Calculated properties

| Crystal | System | Theory | Result |
|---|---|---|---|
| product-side complex on the gas-phase ligand-exchange pathway from BCl3 + AlH3 to BHCl2 + AlH2Cl | in the singlet electronic state | ωB97X-D3(BJ) | Cl-Al Mayer bond order (additional bond between the two reactants) 0.78; total Hirshfeld charge on the first reactant's atoms -0.24 e |
| product-side complex on the gas-phase ligand-exchange pathway from MoOCl3 + AlH3 to MoH(O)Cl2 + AlH2Cl | doublet state | ωB97X-D3(BJ) | Cl-Al Mayer bond order (additional bond between the two reactants) 0.73; total Hirshfeld charge on the first reactant's atoms -0.09 e; net spin population on the first reactant's atoms 0.96 |